DFT results

formula	symmetry	functional	maximum on-site magnetic moment [Bohr magnetons]	saturation magnetization [T]	energy gain of the FM state over the most stable alternative spin configuration [meV per magnetic atom]
CrSb2O6	C2/c	r2SCAN+U	2.42	0.00	-2
Ca2TaVO6	P21/c	hybrid DFT (HSE06)	1.52	0.00	-5